Calculations on hexagonal PdCu$_{3}$Ga$_{3}$(0001) surface (P6$_{3}$/m) (10.4 Å film) with OFR2 yield a density of states N(E) averaged over approximately E$_{F}$ ± 0.2 eV of 0.401 states/eV per atom. With HISS, we obtain for monoclinic Rh$_{2}$CoSe$_{6}$(110) surface (C2/m) (14.3 Å film) a density of states N(E) averaged over approximately E$_{F}$ ± 0.2 eV of 0.195 states/eV per atom. With HSEsol, we obtain for a thin (100)-oriented layer of CaCuP$_{2}$ (about 10 Å thick (on the ordered crystal's own axes), with Y for the outermost Ca) (remark: doubtful) a density of states N(E) averaged over approximately E$_{F}$ ± 0.2 eV of 0.209 states/eV per atom. Calculations on hexagonal Hf$_{3}$Pt$_{2}$NiAl$_{3}$(10$\bar{1}$0) surface (P$\bar{6}$2m) (12.2 Å film) with PBEsol (remark: doubtful) yield a density of states N(E) averaged over approximately E$_{F}$ ± 0.2 eV of 0.557 states/eV per atom. With HSE06, we obtain for orthorhombic Sc$_{3}$CP(110) surface (Cmcm) (6.6 Å film) a density of states N(E) averaged over approximately E$_{F}$ ± 0.2 eV of 0.418 states/eV per atom. With LDA, we obtain for hexagonal Mg$_{5}$Cu(10$\bar{1}$0) surface (P$\bar{6}$2m) (9.2 Å film) a density of states N(E) averaged over approximately E$_{F}$ ± 0.2 eV of 0.419 states/eV per atom. Calculations on a 2D slab of monoclinic Mo$_{2}$ReSSe$_{5}$ (Cm) (2 layers) with r²SCAN+D3(BJ) yield a density of states N(E) averaged over approximately E$_{F}$ ± 0.2 eV of 0.561 states/eV per atom. Calculations on the (11-20) surface of V4N2PAs (P-6m2) (7.5 Å film) with PBEsol yield a density of states N(E) averaged over approximately E$_{F}$ ± 0.2 eV of 0.748 states/eV per atom. With rVV10, we obtain for a 2D slab of monoclinic GeBiTe$_{3}$ (P2$_{1}$/m) (1 layer) (remark: doubtful) a density of states N(E) averaged over approximately E$_{F}$ ± 0.2 eV of 0.701 states/eV per atom. Calculations on the (110) surface of TaRu5Si4 (P4/mmm) (6.2 Å film) with SOGGA yield a density of states N(E) averaged over approximately E$_{F}$ ± 0.2 eV of 0.485 states/eV per atom. With HSE06, we obtain for triclinic Ba$_{2}$Sr$_{2}$Ca$_{3}$(010) surface (P$\bar{1}$) (17.0 Å film) a density of states N(E) averaged over approximately E$_{F}$ ± 0.2 eV of 1.137 states/eV per atom. With PBEsol, we obtain for a thin (101)-oriented layer of Mg$_{5}$PdAg$_{4}$ (about 13 Å thick ({510} on the underlying cubic axes), with Li for the outermost Ag) a density of states N(E) averaged over approximately E$_{F}$ ± 0.2 eV of 0.333 states/eV per atom. Calculations on YScGe2 (Pmc21) with PBEsol yield a density of states N(E) averaged over approximately E$_{F}$ ± 0.2 eV of 0.479 states/eV per atom. Calculations on the (101) surface of Fe2CoB2 (P4/mbm) (5.0 Å film) with PBEsol yield a density of states N(E) averaged over approximately E$_{F}$ ± 0.2 eV of 0.901 states/eV per atom, a near-E$_{F}$ spin polarization of -42.29 % and a largest on-site spin moment of 2.180 μB. With mBEEF, we obtain for monoclinic Ca$_{2}$AlF$_{8}$(100) surface (C2/m) (8.8 Å film) a density of states N(E) averaged over approximately E$_{F}$ ± 0.2 eV of 0.983 states/eV per atom. Calculations on cubic Sc$_{2}$RhZn(110) surface (Fm$\bar{3}$m) (9.2 Å film) with WC yield a density of states N(E) averaged over approximately E$_{F}$ ± 0.2 eV of 0.890 states/eV per atom.